Task: estimate the r²SCAN with half a core hole result for an O atom (neighbours Ga at 1.94 Å (which has 4 O), Zn at 2.00 Å (4 O), In at 2.17 Å (5 O), In at 2.25 Å (5 O); 1.8 Å from the defect) at an O vacancy (charge +2; the missing O was bonded to 2 In and 1 Ga; nearest metals Ga at 1.7 Å, In at 2.5 Å, In at 2.7 Å, Zn at 3.1 Å and In at 3.4 Å) in amorphous InGaZnO4 of low density (4.75 g/cm³) (1 eV broadening, energy scale calibrated to ZnO's measured peak) (remark: such values missed their lab check; a learned potential made the glass).
Answer: oxygen K-edge photoabsorption onset (defined by σ reaching 0.25 Mb) 532.00 eV, centre of gravity of the oxygen K-edge X-ray absorption spectrum over 528–548 eV 538.86 eV, oxygen K-edge absorption peak energy (1st of 3 peaks) 534.5 eV, O K-edge photoabsorption peak location (no. 2 of 3) 537.9 eV and E_peak (O K-edge absorption, peak 3 of 3) 546.5 eV

Q: What does r²SCAN with a full core hole give for an O atom (neighbours Zn at 1.92 Å (which has 4 O), Zn at 1.93 Å (4 O), In at 2.05 Å (6 O)) in amorphous mixed oxide of indium, gallium and zinc in the atomic proportions 1:3:2 (sample 6, generated by quenching, no defect introduced, smeared by 1 eV, energy axis anchored to the peak position measured for ZnO) (remark: such values missed their lab check; a learned potential made the glass)?
A: The oxygen K-edge photoabsorption onset (defined by σ reaching 0.25 Mb) is 531.59 eV, the centre of gravity of the oxygen K-edge X-ray absorption spectrum over 528–548 eV is 538.22 eV, the oxygen K-edge absorption peak energy (1st of 4 peaks) is 534.3 eV, the O K-edge photoabsorption peak location (no. 2 of 4) is 536.4 eV, the E_peak (O K-edge absorption, peak 3 of 4) is 538.7 eV and the 4th peak energy in O K-XANES (of 4 peaks) is 540.4 eV.

Q: What does LAK with a full core hole on r²SCAN geometries give for an O atom (of a hydroxyl; neighbours Ga at 1.96 Å (which has 5 O), Ga at 2.09 Å (5 O), In at 2.19 Å (6 O); H at 0.989 Å; 0.99 Å from the defect) at interstitial H (charge +1; as a hydroxyl; nearest metals Ga at 2.6 Å, Ga at 2.6 Å, In at 2.7 Å, Zn at 2.8 Å and Ga at 2.8 Å) in amorphous mixed oxide of indium, gallium and zinc in the atomic proportions 2:3:1 (convolved with a 1 eV broadening function, energies calibrated on the observed peak of ZnO) (remark: such values missed their lab check; a learned potential made the glass; includes a lasting rearrangement of the glass)?
A: The oxygen K-edge photoabsorption onset (defined by σ reaching 0.25 Mb) is 534.07 eV, the centre of gravity of the oxygen K-edge X-ray absorption spectrum over 528–548 eV is 540.17 eV, the oxygen K-edge absorption peak energy (1st of 3 peaks) is 535.6 eV, the O K-edge photoabsorption peak location (no. 2 of 3) is 537.8 eV and the E_peak (O K-edge absorption, peak 3 of 3) is 541.4 eV.

Task: estimate the r²SCAN with a full core hole result for an O atom (of a hydroxyl; neighbours In at 2.22 Å (which has 6 O), In at 2.25 Å (6 O), In at 2.27 Å (6 O); H at 0.985 Å; 0.98 Å from the defect) at interstitial H (charge +1; as a hydroxyl; nearest metals In at 2.4 Å, In at 2.7 Å, In at 2.8 Å, In at 2.9 Å and In at 3.7 Å) in In₂O₃ with an amorphous structure (convolved with a 1 eV broadening function, energies calibrated on the observed peak of ZnO) (remark: such values missed their lab check; a learned potential made the glass).
Answer: oxygen K-edge photoabsorption onset (defined by σ reaching 0.25 Mb) 533.26 eV, centre of gravity of the oxygen K-edge X-ray absorption spectrum over 528–548 eV 539.29 eV, oxygen K-edge absorption peak energy (1st of 2 peaks) 535.7 eV and O K-edge photoabsorption peak location (no. 2 of 2) 539.7 eV

Task: estimate the LAK with a full core hole on r²SCAN geometries result for an O atom (neighbours Ga at 1.82 Å (which has 4 O), Ga at 1.89 Å (4 O), Zn at 2.00 Å (4 O)) in amorphous Ga-Zn oxide (Ga:Zn = 1:2) (defect-free, quenched sample 5, 1 eV broadening, energy scale calibrated to ZnO's measured peak) (remark: such values missed their lab check; a learned potential made the glass).
Answer: oxygen K-edge photoabsorption onset (defined by σ reaching 0.25 Mb) 532.34 eV, centre of gravity of the oxygen K-edge X-ray absorption spectrum over 528–548 eV 538.63 eV, oxygen K-edge absorption peak energy (1st of 3 peaks) 535.8 eV, O K-edge photoabsorption peak location (no. 2 of 3) 540.5 eV and E_peak (O K-edge absorption, peak 3 of 3) 544.2 eV

Q: What does r²SCAN with half a core hole give for an O atom (neighbours Ga at 1.80 Å (which has 4 O), Zn at 1.91 Å (4 O), Zn at 1.95 Å (5 O)) in non-crystalline Ga-Zn oxide of metal composition Ga:Zn = 1:1 (sample 6, generated by quenching, no defect introduced, smeared by 1 eV, energy axis anchored to the peak position measured for ZnO) (remark: such values missed their lab check; a learned potential made the glass)?
A: The oxygen K-edge photoabsorption onset (defined by σ reaching 0.25 Mb) is 532.14 eV, the centre of gravity of the oxygen K-edge X-ray absorption spectrum over 528–548 eV is 539.11 eV, the oxygen K-edge absorption peak energy (1st of 3 peaks) is 535.1 eV, the O K-edge photoabsorption peak location (no. 2 of 3) is 541.1 eV and the E_peak (O K-edge absorption, peak 3 of 3) is 545.6 eV.

Task: estimate the r²SCAN with a full core hole result for an O atom (neighbours Zn at 1.89 Å (which has 3 O), Zn at 1.95 Å (4 O), Zn at 1.97 Å (5 O), In at 2.14 Å (5 O); 2.17 Å from the defect) at an O vacancy (charge 0; the missing O was bonded to 1 In and 3 Zn; nearest metals In at 1.7 Å, Zn at 1.8 Å, Zn at 2.1 Å, Zn at 2.5 Å and In at 3.3 Å) in amorphous In-Zn oxide (In:Zn = 1:3) (1 eV broadening, energy scale calibrated to ZnO's measured peak) (remark: such values missed their lab check; a learned potential made the glass; it may ionize in a larger cell).
Answer: oxygen K-edge photoabsorption onset (defined by σ reaching 0.25 Mb) 531.75 eV, centre of gravity of the oxygen K-edge X-ray absorption spectrum over 528–548 eV 539.06 eV, oxygen K-edge absorption peak energy (1st of 3 peaks) 535.4 eV, O K-edge photoabsorption peak location (no. 2 of 3) 537.0 eV and E_peak (O K-edge absorption, peak 3 of 3) 542.7 eV

Task: estimate the r²SCAN with half a core hole result for an O atom (neighbours Ga at 1.90 Å (which has 5 O), In at 2.03 Å (4 O), In at 2.04 Å (5 O)) in non-crystalline In-Ga oxide of metal composition In:Ga = 2:1 (sample 1, generated by quenching, no defect introduced, smeared by 1 eV, energy axis anchored to the peak position measured for ZnO) (remark: such values missed their lab check; a learned potential made the glass).
Answer: oxygen K-edge photoabsorption onset (defined by σ reaching 0.25 Mb) 531.80 eV, centre of gravity of the oxygen K-edge X-ray absorption spectrum over 528–548 eV 539.05 eV, oxygen K-edge absorption peak energy (1st of 4 peaks) 533.4 eV, O K-edge photoabsorption peak location (no. 2 of 4) 538.4 eV, E_peak (O K-edge absorption, peak 3 of 4) 541.0 eV and 4th peak energy in O K-XANES (of 4 peaks) 546.3 eV

Q: What does LAK with a full core hole on r²SCAN geometries give for an O atom (neighbours In at 2.10 Å (which has 5 O), In at 2.11 Å (6 O), In at 2.14 Å (5 O), In at 2.34 Å (6 O); 2.11 Å from the defect) at an O vacancy (charge +2; the missing O was bonded to 4 In; nearest metals In at 2.1 Å, In at 2.4 Å, In at 2.6 Å, In at 3.1 Å and In at 3.1 Å) in non-crystalline In-Zn oxide of metal composition In:Zn = 5:1 (convolved with a 1 eV broadening function, energies calibrated on the observed peak of ZnO) (remark: such values missed their lab check; a learned potential made the glass)?
A: The oxygen K-edge photoabsorption onset (defined by σ reaching 0.25 Mb) is 531.72 eV, the centre of gravity of the oxygen K-edge X-ray absorption spectrum over 528–548 eV is 538.45 eV, the oxygen K-edge absorption peak energy (1st of 3 peaks) is 533.5 eV, the O K-edge photoabsorption peak location (no. 2 of 3) is 539.5 eV and the E_peak (O K-edge absorption, peak 3 of 3) is 542.9 eV.

Q: What does r²SCAN with half a core hole give for an O atom (neighbours Ga at 1.79 Å (which has 4 O), Zn at 1.93 Å (4 O), Zn at 1.95 Å (5 O)) in amorphous mixed oxide of indium, gallium and zinc in the atomic proportions 1:4:1 (sample 7, generated by quenching, no defect introduced, smeared by 1 eV, energy axis anchored to the peak position measured for ZnO) (remark: such values missed their lab check; a learned potential made the glass)?
A: The oxygen K-edge photoabsorption onset (defined by σ reaching 0.25 Mb) is 532.29 eV, the centre of gravity of the oxygen K-edge X-ray absorption spectrum over 528–548 eV is 539.33 eV, the oxygen K-edge absorption peak energy (1st of 4 peaks) is 536.8 eV, the O K-edge photoabsorption peak location (no. 2 of 4) is 539.0 eV, the E_peak (O K-edge absorption, peak 3 of 4) is 541.9 eV and the 4th peak energy in O K-XANES (of 4 peaks) is 545.1 eV.

Q: What does LAK with a full core hole on r²SCAN geometries give for an O atom (of a hydroxyl; neighbours Zn at 2.01 Å (which has 4 O), Zn at 2.10 Å (4 O), In at 2.15 Å (5 O); H at 0.997 Å; 1.0 Å from the defect) at interstitial H (charge +1; as a hydroxyl; nearest metals Zn at 2.4 Å, Zn at 2.4 Å, Zn at 2.5 Å, Zn at 2.6 Å and Zn at 2.7 Å) in non-crystalline In-Zn oxide of metal composition In:Zn = 1:5 (convolved with a 1 eV broadening function, energies calibrated on the observed peak of ZnO) (remark: such values missed their lab check; a learned potential made the glass; includes a lasting rearrangement of the glass)?
A: The oxygen K-edge photoabsorption onset (defined by σ reaching 0.25 Mb) is 533.52 eV, the centre of gravity of the oxygen K-edge X-ray absorption spectrum over 528–548 eV is 539.69 eV, the oxygen K-edge absorption peak energy (1st of 4 peaks) is 536.6 eV, the O K-edge photoabsorption peak location (no. 2 of 4) is 538.5 eV, the E_peak (O K-edge absorption, peak 3 of 4) is 540.2 eV and the 4th peak energy in O K-XANES (of 4 peaks) is 545.0 eV.

Task: estimate the LAK with a full core hole on r²SCAN geometries result for an O atom (neighbours Zn at 1.99 Å (which has 4 O), In at 2.16 Å (5 O), In at 2.17 Å (6 O), In at 2.46 Å (3 O); 2.4 Å from the defect) at an O vacancy (charge 0; the missing O was bonded to 3 In and 1 Ga; nearest metals In at 1.4 Å, Ga at 2.1 Å, In at 2.3 Å, In at 2.6 Å and Zn at 3.3 Å) in amorphous mixed oxide of indium, gallium and zinc in the atomic proportions 3:2:1 (convolved with a 1 eV broadening function, energies calibrated on the observed peak of ZnO) (remark: such values missed their lab check; a learned potential made the glass; it may ionize in a larger cell).
Answer: oxygen K-edge photoabsorption onset (defined by σ reaching 0.25 Mb) 531.23 eV, centre of gravity of the oxygen K-edge X-ray absorption spectrum over 528–548 eV 538.00 eV and energy of the sole O K-edge XANES peak 533.4 eV

Q: What does r²SCAN with half a core hole give for an O atom (neighbours Zn at 1.93 Å (which has 4 O), Zn at 1.93 Å (4 O), Zn at 1.93 Å (4 O)) in amorphous mixed oxide of indium, gallium and zinc in the atomic proportions 2:1:3 (sample 2, generated by quenching, no defect introduced, smeared by 1 eV, energy axis anchored to the peak position measured for ZnO) (remark: such values missed their lab check; a learned potential made the glass)?
A: The oxygen K-edge photoabsorption onset (defined by σ reaching 0.25 Mb) is 531.42 eV, the centre of gravity of the oxygen K-edge X-ray absorption spectrum over 528–548 eV is 538.54 eV and the energy of the sole O K-edge XANES peak is 536.8 eV.

Task: estimate the r²SCAN with a full core hole result for an O atom (neighbours Ga at 1.89 Å (which has 4 O), Ga at 1.92 Å (4 O), Ga at 1.94 Å (4 O); 2.19 Å from the defect) at an O vacancy (charge +2; the missing O was bonded to 3 Ga; nearest metals Ga at 1.7 Å, Ga at 1.9 Å, Ga at 2.5 Å, Ga at 3.3 Å and Zn at 3.3 Å) in non-crystalline Ga-Zn oxide of metal composition Ga:Zn = 2:1 (convolved with a 1 eV broadening function, energies calibrated on the observed peak of ZnO) (remark: such values missed their lab check; a learned potential made the glass; includes a lasting rearrangement of the glass).
Answer: oxygen K-edge photoabsorption onset (defined by σ reaching 0.25 Mb) 532.59 eV, centre of gravity of the oxygen K-edge X-ray absorption spectrum over 528–548 eV 538.74 eV, oxygen K-edge absorption peak energy (1st of 2 peaks) 534.0 eV and O K-edge photoabsorption peak location (no. 2 of 2) 540.3 eV

Q: What does r²SCAN with a full core hole give for an O atom (neighbours Ga at 1.86 Å (which has 4 O), In at 2.10 Å (5 O), Zn at 2.12 Å (4 O), In at 2.53 Å (6 O)) in amorphous In-Ga-Zn oxide (In:Ga:Zn = 2:1:1) (defect-free, quenched sample 6, 1 eV broadening, energy scale calibrated to ZnO's measured peak) (remark: such values missed their lab check; a learned potential made the glass)?
A: The oxygen K-edge photoabsorption onset (defined by σ reaching 0.25 Mb) is 531.66 eV, the centre of gravity of the oxygen K-edge X-ray absorption spectrum over 528–548 eV is 538.63 eV, the oxygen K-edge absorption peak energy (1st of 4 peaks) is 533.8 eV, the O K-edge photoabsorption peak location (no. 2 of 4) is 535.9 eV, the E_peak (O K-edge absorption, peak 3 of 4) is 538.5 eV and the 4th peak energy in O K-XANES (of 4 peaks) is 543.5 eV.

Q: What does LAK with a full core hole on r²SCAN geometries give for a hydroxyl's O at interstitial H (charge +1) in amorphous mixed oxide of indium, gallium and zinc in the atomic proportions 1:3:6 (remark: such values missed their lab check; a learned potential made the glass; some sites aren't minima in HSE06; some sites include a lasting rearrangement of the glass)?
A: The mean O K-edge onset energy of the 3 sites coordinated by 1 In and 1 Zn (at a cross section of 0.25 Mb, 1 eV broadening, aligned to the experimental ZnO peak) is 533.08 eV, the mean O K-edge onset energy of the 6 sites coordinated by 1 In and 2 Zn (at a cross section of 0.25 Mb, 1 eV broadening, aligned to the experimental ZnO peak) is 533.45 eV, the mean O K-edge absorption onset over the 8 sites bonded to 3 Zn (cross-section threshold 0.25 Mb, 1 eV broadening, calibrated to the measured ZnO peak) is 533.80 eV, the centre of gravity of the oxygen K-edge absorption spectrum over 528–548 eV, with 1 eV broadening and calibration to the measured peak of ZnO, averaged across 31 sites is 539.49 eV, the O K-edge XANES centroid energy (min. of 31 sites, range 528–548 eV, broadening 1 eV, calibrated to the expt. ZnO peak) is 538.98 eV and the center of gravity of the O K-edge absorption spectrum between 528 and 548 eV (broadened by 1 eV, calibrated against the measured peak of ZnO, highest of 31 sites) is 539.92 eV.

Task: estimate the LAK with a full core hole on r²SCAN geometries result for an O atom (neighbours Ga at 1.87 Å (which has 4 O), Ga at 1.95 Å (5 O), Ga at 2.02 Å (5 O)) in amorphous Ga-Zn oxide (Ga:Zn = 5:1) (defect-free, quenched sample 8, 1 eV broadening, energy scale calibrated to ZnO's measured peak) (remark: such values missed their lab check; a learned potential made the glass).
Answer: oxygen K-edge photoabsorption onset (defined by σ reaching 0.25 Mb) 532.60 eV, centre of gravity of the oxygen K-edge X-ray absorption spectrum over 528–548 eV 538.82 eV, oxygen K-edge absorption peak energy (1st of 4 peaks) 534.0 eV, O K-edge photoabsorption peak location (no. 2 of 4) 537.6 eV, E_peak (O K-edge absorption, peak 3 of 4) 541.8 eV and 4th peak energy in O K-XANES (of 4 peaks) 546.5 eV

Q: What does r²SCAN with a full core hole give for an O atom (of a hydroxyl; neighbours Zn at 2.20 Å (which has 5 O), In at 2.25 Å (6 O), In at 2.32 Å (5 O), In at 2.46 Å (6 O); H at 0.975 Å; 0.98 Å from the defect) at interstitial H (charge +1; as a hydroxyl; nearest metals Zn at 2.6 Å, In at 2.6 Å, In at 2.7 Å, In at 2.7 Å and In at 2.8 Å) in amorphous mixed oxide of indium, gallium and zinc in the atomic proportions 5:1:3 (convolved with a 1 eV broadening function, energies calibrated on the observed peak of ZnO) (remark: such values missed their lab check; a learned potential made the glass)?
A: The oxygen K-edge photoabsorption onset (defined by σ reaching 0.25 Mb) is 533.41 eV, the centre of gravity of the oxygen K-edge X-ray absorption spectrum over 528–548 eV is 539.27 eV, the oxygen K-edge absorption peak energy (1st of 2 peaks) is 536.8 eV and the O K-edge photoabsorption peak location (no. 2 of 2) is 539.2 eV.

Task: estimate the LAK with a full core hole on r²SCAN geometries result for an O atom (neighbours Zn at 1.95 Å (which has 4 O), Zn at 2.03 Å (4 O), Zn at 2.06 Å (4 O), In at 2.18 Å (6 O)) in non-crystalline In-Zn oxide of metal composition In:Zn = 1:2 (sample 6, generated by quenching, no defect introduced, smeared by 1 eV, energy axis anchored to the peak position measured for ZnO) (remark: such values missed their lab check; a learned potential made the glass).
Answer: oxygen K-edge photoabsorption onset (defined by σ reaching 0.25 Mb) 532.00 eV, centre of gravity of the oxygen K-edge X-ray absorption spectrum over 528–548 eV 538.21 eV, oxygen K-edge absorption peak energy (1st of 3 peaks) 534.8 eV, O K-edge photoabsorption peak location (no. 2 of 3) 537.3 eV and E_peak (O K-edge absorption, peak 3 of 3) 542.5 eV

Task: estimate the LAK with a full core hole on r²SCAN geometries result for an O atom (of a hydroxyl; neighbours Ga at 1.89 Å (which has 4 O), Ga at 1.92 Å (4 O); H at 0.973 Å; 0.97 Å from the defect) at interstitial H (charge +1; as a hydroxyl; nearest metals Ga at 2.4 Å, Ga at 2.5 Å, Ga at 2.7 Å, Ga at 3.0 Å and Ga at 3.5 Å) in Ga₂O₃ with an amorphous structure (convolved with a 1 eV broadening function, energies calibrated on the observed peak of ZnO) (remark: such values missed their lab check; a learned potential made the glass; includes a lasting rearrangement of the glass).
Answer: oxygen K-edge photoabsorption onset (defined by σ reaching 0.25 Mb) 534.47 eV, centre of gravity of the oxygen K-edge X-ray absorption spectrum over 528–548 eV 539.44 eV, oxygen K-edge absorption peak energy (1st of 2 peaks) 536.5 eV and O K-edge photoabsorption peak location (no. 2 of 2) 539.9 eV

Q: What does r²SCAN with half a core hole give for an O atom (of a hydroxyl; neighbours Zn at 1.97 Å (which has 4 O), In at 2.11 Å (5 O); H at 0.967 Å; 0.97 Å from the defect) at interstitial H (charge +1; as a hydroxyl; nearest metals Zn at 2.5 Å, In at 2.6 Å, Ga at 2.6 Å, In at 3.3 Å and Ga at 3.4 Å) in amorphous mixed oxide of indium, gallium and zinc in the atomic proportions 4:2:3 (convolved with a 1 eV broadening function, energies calibrated on the observed peak of ZnO) (remark: such values missed their lab check; a learned potential made the glass; includes a lasting rearrangement of the glass)?
A: The oxygen K-edge photoabsorption onset (defined by σ reaching 0.25 Mb) is 533.40 eV, the centre of gravity of the oxygen K-edge X-ray absorption spectrum over 528–548 eV is 539.90 eV, the oxygen K-edge absorption peak energy (1st of 2 peaks) is 537.9 eV and the O K-edge photoabsorption peak location (no. 2 of 2) is 542.5 eV.

Q: What does LAK with a full core hole on r²SCAN geometries give for an O atom (of a hydroxyl; neighbours Ga at 1.95 Å (which has 4 O), Ga at 2.24 Å (5 O), In at 2.24 Å (6 O); H at 0.995 Å; 0.99 Å from the defect) at interstitial H (charge +1; as a hydroxyl; nearest metals Ga at 2.4 Å, Ga at 2.5 Å, Ga at 2.6 Å, In at 2.8 Å and Ga at 2.8 Å) in non-crystalline In-Ga oxide of metal composition In:Ga = 1:5 (convolved with a 1 eV broadening function, energies calibrated on the observed peak of ZnO) (remark: such values missed their lab check; a learned potential made the glass)?
A: The oxygen K-edge photoabsorption onset (defined by σ reaching 0.25 Mb) is 533.80 eV, the centre of gravity of the oxygen K-edge X-ray absorption spectrum over 528–548 eV is 539.89 eV, the oxygen K-edge absorption peak energy (1st of 2 peaks) is 535.1 eV and the O K-edge photoabsorption peak location (no. 2 of 2) is 541.1 eV.

Q: What does LAK with a full core hole on r²SCAN geometries give for an O atom (neighbours Zn at 1.96 Å (which has 4 O), Zn at 1.97 Å (4 O), Zn at 2.02 Å (4 O), Zn at 2.07 Å (4 O)) in non-crystalline Ga-Zn oxide of metal composition Ga:Zn = 1:5 (sample 4, generated by quenching, no defect introduced, smeared by 1 eV, energy axis anchored to the peak position measured for ZnO) (remark: such values missed their lab check; a learned potential made the glass)?
A: The oxygen K-edge photoabsorption onset (defined by σ reaching 0.25 Mb) is 532.23 eV, the centre of gravity of the oxygen K-edge X-ray absorption spectrum over 528–548 eV is 538.29 eV, the oxygen K-edge absorption peak energy (1st of 2 peaks) is 534.8 eV and the O K-edge photoabsorption peak location (no. 2 of 2) is 542.4 eV.

Task: estimate the r²SCAN with a full core hole result for an O atom (of a hydroxyl; neighbours In at 2.22 Å (which has 5 O), In at 2.23 Å (5 O), In at 2.23 Å (6 O); H at 1.019 Å; 1.02 Å from the defect) at interstitial H (charge +1; as a hydroxyl; nearest metals Ga at 2.4 Å, In at 2.6 Å, In at 2.6 Å, In at 2.7 Å and In at 2.9 Å) in non-crystalline In-Ga oxide of metal composition In:Ga = 1:1 (convolved with a 1 eV broadening function, energies calibrated on the observed peak of ZnO) (remark: such values missed their lab check; a learned potential made the glass).
Answer: oxygen K-edge photoabsorption onset (defined by σ reaching 0.25 Mb) 532.99 eV, centre of gravity of the oxygen K-edge X-ray absorption spectrum over 528–548 eV 539.59 eV, oxygen K-edge absorption peak energy (1st of 3 peaks) 534.0 eV, O K-edge photoabsorption peak location (no. 2 of 3) 539.9 eV and E_peak (O K-edge absorption, peak 3 of 3) 546.2 eV

Q: What does r²SCAN with a full core hole give for the mean spectrum of 8 random O atoms in amorphous mixed oxide of indium, gallium and zinc in the atomic proportions 5:1:6 (sample 6, generated by quenching, no defect introduced, smeared by 1 eV, energy axis anchored to the peak position measured for ZnO) (remark: such values missed their lab check; a learned potential made the glass)?
A: The oxygen K-edge photoabsorption onset (defined by σ reaching 0.25 Mb) is 531.76 eV, the centre of gravity of the oxygen K-edge X-ray absorption spectrum over 528–548 eV is 538.40 eV and the energy of the sole O K-edge XANES peak is 534.1 eV.

Q: What does r²SCAN with a full core hole give for an O atom (neighbours Ga at 2.05 Å (which has 5 O), In at 2.13 Å (4 O), Ga at 2.14 Å (6 O), In at 2.17 Å (6 O)) in amorphous In-Ga oxide (In:Ga = 1:2) (defect-free, quenched sample 1, 1 eV broadening, energy scale calibrated to ZnO's measured peak) (remark: such values missed their lab check; a learned potential made the glass)?
A: The oxygen K-edge photoabsorption onset (defined by σ reaching 0.25 Mb) is 531.74 eV, the centre of gravity of the oxygen K-edge X-ray absorption spectrum over 528–548 eV is 538.42 eV, the oxygen K-edge absorption peak energy (1st of 2 peaks) is 533.2 eV and the O K-edge photoabsorption peak location (no. 2 of 2) is 538.9 eV.

Q: What does r²SCAN with a full core hole give for an O atom (of a hydroxyl; neighbours Zn at 1.97 Å (which has 5 O), Zn at 2.07 Å (5 O), Zn at 2.09 Å (5 O); H at 0.970 Å; 0.97 Å from the defect) at interstitial H (charge +1; as a hydroxyl; nearest metals Zn at 2.4 Å, Zn at 2.4 Å, Zn at 2.5 Å, Zn at 2.7 Å and In at 2.7 Å) in amorphous mixed oxide of indium, gallium and zinc in the atomic proportions 1:1:4 (convolved with a 1 eV broadening function, energies calibrated on the observed peak of ZnO) (remark: such values missed their lab check; a learned potential made the glass)?
A: The oxygen K-edge photoabsorption onset (defined by σ reaching 0.25 Mb) is 533.54 eV, the centre of gravity of the oxygen K-edge X-ray absorption spectrum over 528–548 eV is 539.65 eV, the oxygen K-edge absorption peak energy (1st of 2 peaks) is 538.5 eV and the O K-edge photoabsorption peak location (no. 2 of 2) is 543.6 eV.